Simulation summary

compound	system	method	remark	width of a shear domain wall (Frenkel-Kontorova model) [nm]
anti-aligned bilayer CdI2 under interlayer sliding (initial stacking AbC AcB, final stacking AbC BaC)	registry given bottom first, anions in caps	rev-vdW-DF2	the same calculation in r2SCAN+rVV10 missed its lab check; sensitive to the choice of valence shells	2.78
a parallel bilayer of GaSe sliding from AbbA BccB to AbbA CaaC stacking	at +2% biaxial strain, sites lettered from the bottom, anions in capitals	rev-vdW-DF2	the same calculation in r2SCAN+rVV10 missed its lab check; sensitive to the choice of valence shells	3.95
antiparallel bilayer of CdI2-type PbBr2 sliding from AbC AcB to AbC BaC stacking	registry given bottom first, anions in caps	rev-vdW-DF2	the same calculation in r2SCAN+rVV10 missed its lab check; sensitive to the choice of valence shells	2.17